Calculated properties

amorphous indium gallium zinc oxide with an atomic ratio of In:Ga:Zn = 1:3:2, O atom (bonded to 1 In and 2 Ga; 2.81 Å from the defect) at an O vacancy holding two H (charge +2; as one H on metal and a hydroxyl; the missing O was bonded to 2 Ga and 2 Zn; nearest metals Zn at 1.5 Å, Ga at 1.9 Å, Zn at 2.2 Å, Ga at 2.3 Å and Ga at 3.3 Å) by r²SCAN (remark: not checked against measurements; a learned potential made the glass; without the cell's charged background, about 0.2 eV higher per unit of positive charge; with the core hole its sign may differ) => initial-state O 1s binding-energy shift (relative to its element's mean in the defect-free film) 0.31 eV, initial-state O 1s binding-energy shift (relative to the same atom without the defect) 0.19 eV
c-silicon, substitutional selenium atom paired with a nickel interstitial, spin-polarized, total moment 1 μB at charge state +1 and 0 μB at charge state 0 by HSE06 (remark: such values missed their lab check) => relaxation energy (charge +1, from the geometry of charge 0) 0.05 eV, Huang Rhys factor (charge +1, from the geometry of charge 0) 3.3, effective phonon energy (charge +1, along the +1/0 configuration coordinate) 16 meV, relaxation energy (charge 0, from the geometry of charge +1) 0.04 eV, Huang Rhys factor (charge 0, from the geometry of charge +1) 3.5, effective phonon energy (charge 0, along the +1/0 configuration coordinate) 12 meV
alpha-Al2O3 (R-3c), Ga on Al's site next to a vacancy of O, charge -1, spin 1/2, about C1 symmetry, nucleus: Ga with 3 O at 1.99 to 2.21 Å, part of the defect and with the most spin by DD-PBE0 on HSE06 geometries => quadrupole coupling eQVzz/h of ⁶⁹Ga 61.1 MHz, net spin on the atom (in its Voronoi cell) 0.296 electrons
tantalum hemicarbide (Ta2C) (P-3m1, #164), substitutional vanadium on the tantalum site, chemical potentials bounded by the elemental phases or spontaneous vacancy formation, competing compounds not considered by RPBE on r2SCAN geometries (remark: not checked against measurements) => solution energy (Ta-rich, V from bulk V) 0.49 eV, solution energy (C-rich, V from bulk V) -0.51 eV
ordered Mg0.125Zn0.875Se (F-43m, #216), substitutional arsenic on the zinc site, ordered alloy, Wyckoff position 4b, coordinated by 4 Se at an average distance of 2.47 Å by r2SCAN with HSE06 band edges (remark: a charge may not be stable) => highest stable charge 2 e
amorphous In-Zn oxide (In:Zn = 1:3), O atom (bonded to 1 In and 3 Zn; 3.77 Å from the defect) at two interstitial H from a split H2 (charge 0; as one H on metal and a hydroxyl; the metals nearest to either H are Zn at 1.6 Å, Zn at 1.7 Å, Zn at 2.5 Å, Zn at 2.5 Å and In at 2.7 Å) by HSE06 on r2SCAN geometries (remark: such values missed their lab check; a learned potential made the glass; includes a lasting rearrangement of the glass) => quadrupole coupling C_Q of ¹⁷O 5.62 MHz
aqueous ligand substitution [Rh(H2O)6]³⁺ + C2H8N2 → [Rh(C2H8N2)(H2O)4]³⁺ + 2 H2O, ligand, in any protonation state: ethylenediamine by ωB97M-V/SMD//B3LYP-D4 with no outer waters (remark: this method missed its lab check; the method's mean absolute error on like measurements is 9.3 log units) => log10 of the binding constant at 25 °C 32.8, standard Gibbs energy of reaction at 25 °C -187.3 kJ/mol
alpha-PdCl2(110), reaction Pd(C2H5)* + Cl* + C2H6(g) → Pd(C2H5)2* + HCl(g) at a top Pd atom (originally bonded to 4 Cl), 1.55 nm² surface cell by r2SCAN+rVV10 (remark: not checked against measurements; a state may be metastable) => reaction energy of the ligand's uptake 1.33 eV
8-formula-unit perovskite SrZrO3 cell containing 1 Mg in place of Zr and 1 vacant O site, lowest-energy configuration found, zero stress, space group P1, pseudocubic axes a ≤ b ≤ c, single-domain response at 0 K and constant strain by LDA (remark: not checked against measurements) => permittivity between fields of ±1 MV/cm (along a) 31.3, polarization induced by 1 MV/cm (along a, in the stiffer sense) 2.67 μC/cm², energy density stored at 1 MV/cm (along a, in the stiffer sense) 1.33 J/cm³, polarization induced by 1 MV/cm (along a, in the softer sense) 2.70 μC/cm², energy density stored at 1 MV/cm (along a, in the softer sense) 1.35 J/cm³
(0001) face of beta-Si3N4 carrying 6.0 NH2 sites and 6.0 NH sites per nm², band of the N-H stretch of NH bonded to two Si (one mode per cell) at the reacting site before the step N-HfCl(NH2)2* + NH3 → N-Hf(NH2)3* + HCl (earlier: HfCl4 binds at N-H and loses Cl as HCl, then NH3 replaces the grafted group's Cl with NH2, releasing HCl (twice)), cell area 1.5 nm² by rev-vdW-DF2 (remark: not checked against measurements) => infrared intensity (per cell, field normal to the surface) 20 km/mol
O vacancy with added 2 H near the interface of SiO2 on Si0.5Ge0.5(001) strained to Si, at a depth of 0.3 Å in the Si0.5Ge0.5 from interface 1 by r²SCAN (remark: one site in one model; not checked against measurements) => binding energy (positive if bound) relative to 2 separate atoms of interstitial H 8.4 Å into the Si0.5Ge0.5 (Fermi level at the VBM of Si0.5Ge0.5) 3.45 eV, binding energy (positive if bound) relative to 2 separate atoms of interstitial H 8.4 Å into the Si0.5Ge0.5 (Fermi level at mid-gap of Si0.5Ge0.5) 3.20 eV, binding energy (positive if bound) relative to 2 separate atoms of interstitial H 8.4 Å into the Si0.5Ge0.5 (Fermi level at the CBM of Si0.5Ge0.5) 2.78 eV
surface reaction HCOOH_ads → CHOH_ads + O_ads on Ru(0001) with 4.9 × 10¹⁴ cm⁻² of preadsorbed C2H5, surface cell area 1.02 nm² by harmonic transition-state theory on optB88-vdW//rev-vdW-DF2 (remark: the same calculation in rev-vdW-DF2 missed its lab check on clean surfaces' barriers; the layer has a lower arrangement that the search missed; the barrier may be too high, as the path starts above the reactants' lowest state; the search may have missed a lower arrangement of the layer) => log10 of the forward rate constant in s⁻¹ (200 °C) 0.5, log10 of the forward rate constant in s⁻¹ (300 °C) 2.5, log10 of the forward rate constant in s⁻¹ (400 °C) 3.9, log10 of the reaction probability per collision from the gas (300 °C, if the layer doesn't block it) -8.0
hydroxylated monoclinic HfO2(-111), with 2.3 terminal OH and 2.3 bridging OH per nm², then modified (added HCl: 6.1 per nm²), recoil ejection of HCl from the surface, kick along the outward normal to the group HCl as a whole, which has no covalent bonds to the surface and whose Cl is outermost, 1.31 nm² cell at 0 K, one trajectory after a recoil of 0.3374 eV by r2SCAN molecular dynamics => magnetic moment within the HCl's atomic spheres (at 40.3 fs) 0.00 μB, magnetic moment within the HCl's atomic spheres (at 85.3 fs) 0.00 μB, magnetic moment within the HCl's atomic spheres (at 142.3 fs) 0.00 μB
unmodified AlN (10-10) surface, ordered monolayer of the carboxylic acid C7H6O2 (R-COOH → RCOO* + H*, R = phenyl, H* on a surface anion), packing density 3.24 molecules/nm², 1 per supercell by optB88-vdW on rev-vdW-DF2 geometries (remark: this kind of calculation missed its lab check; such changes were mostly too negative) => change in work function on coating (the step in the vacuum level, with no band bending) -1.77 eV
Zr in place of one Al atom 4.7 Å below the Al(111) surface by BEEF-vdW on rescaled rev-vdW-DF2 geometries (remark: the same calculation in rev-vdW-DF2 missed its lab check on pure metals) => substitution energy (Zr taken from solid Zr, Al returned to solid Al) -1.32 eV
a-In-Ga-O (cation ratio In:Ga = 1:1), O atom (bonded to 2 In and 2 Ga; 3.53 Å from the defect) at an O vacancy holding one H (charge +1; as H on metal; the missing O was bonded to 2 In and 2 Ga; nearest metals Ga at 2.1 Å, In at 2.2 Å, Ga at 2.4 Å, In at 2.9 Å and In at 3.4 Å) by LAK on r2SCAN geometries (remark: such values missed their lab check; a learned potential made the glass; the structure isn't a minimum in HSE06) => quadrupole coupling C_Q of ¹⁷O -3.31 MHz
shorted metal-ferroelectric-metal structure of Pca2_1 Hf0.5Zr0.5O2(001) with N-terminated TiN(111) as top and bottom electrodes, 8 cation planes thick, ordered alloy, rock-salt TiN strained to fit the film, abrupt single-domain model, polarization counted from cubic fluorite, with 1/2 O added and 1/2 H added for each outermost cation at its top interface, polarized away from the top interface by r2SCAN+rVV10 (remark: not checked against measurements; an electrode reconstructed) => out-of-plane zero-field polarization of the structure in the film's middle (counted from cubic fluorite) 63.8 μC/cm², electric displacement field in the film's middle 66.7 μC/cm², out-of-plane strain in the film's middle (relative to the bulk at the same in-plane lattice) -0.6 %
Al7BN8 (Cm, #8), iron interstitial, alloy with an ordered atomic arrangement by DD-RSH-CAM (remark: a lower state may be missing; less sure for a partly filled d or f shell; the carriers may be the host's own; a charge may not be stable; this method missed its lab check) => transition level above valence band (-2/-3) 5.34 eV, transition level below conduction band (-2/-3) 0.55 eV
Ge(111) with a single hydrogen atom chemisorbed on each first-layer germanium atom, etch step (*Ge)GeH2F + HCl(g) → *GeH + GeH2ClF(g) (HCl breaking the last Ge-Ge back bond), 1.25 nm² surface cell by rev-vdW-DF2//r2SCAN+rVV10 (remark: not checked against measurements) => adsorption energy before reaction (negative if bound) -0.31 eV, reaction energy (from the separated reactants to the separated products) -0.09 eV, reaction energy (from the separated reactants to the adsorbed products, before desorption) -0.29 eV, desorption energy of the gaseous product 0.21 eV
HfZrO4 (Pc), F on O's site next to Y on Hf's site, polar orthorhombic phase, Hf and Zr in alternate (001) planes, charge -1, spin 1/2, on the O site with 1 Hf and 2 Zr at a mean 2.11 Å, about C1 symmetry, nucleus: Zr with 6 O at 2.11 to 2.39 Å and 1 F at 2.18 Å, with the most spin by r2SCAN on HSE06 geometries (remark: hardly checked against measurements for such a metal; this charge is never the stable one; the orbital term is left out, and may be large; the isotropic part lacks core polarization; in a test radical the isotropic part was over 25% off the all-electron value) => axial ⁹¹Zr hyperfine coupling b (A∥ = a + 2b) -11.1 MHz
niobium carbide (NbC) (Fm-3m, #225), oxygen interstitial, most stable configuration, O chemical potential from H2O (reactant) and H2 (product) by PBEsol on rescaled r2SCAN geometries (remark: not checked against measurements; the defect's cell may have distorted, which slightly raises its energy) => solution energy (without zero-point energy) 4.06 eV, solution energy (with zero-point energy from r2SCAN) 3.82 eV
Ce-doped monoclinic ZrO2 (P21/c, 12.5% of cation sites) with the dopants successively filling adjacent cation planes perpendicular to the a axis of the polar phase, unstrained Zr28Ce4O64 supercell by HSE06 (remark: not checked against measurements) => mean optical permittivity 4.62
a shorted capacitor of wurtzite Ga0.67Sc0.33N (0001) between Pd(111) electrodes, 8 cation planes thick, ordered alloy with zigzag chains of the rarer cation, fcc Pd strained to fit the film, abrupt single-domain model by RPBE on r2SCAN+rVV10 geometries (remark: the same calculation in HSE06 missed its lab check) => electron barrier (interface that the polarization points away from) 2.06 eV, electron barrier (interface that the polarization points toward) 1.91 eV, hole barrier (interface that the polarization points away from) 1.11 eV, hole barrier (interface that the polarization points toward) 1.27 eV
gas-phase ligand exchange via proton transfer MoI4 + (CH3)3CNH2 → Mo((CH3)3CNH)I3 + HI by ωB97M-V//ωB97X-D3(BJ) (remark: this method missed its lab check on activation energies) => activation enthalpy at 298 K (from separated reactants, triplet path) 42.8 kJ/mol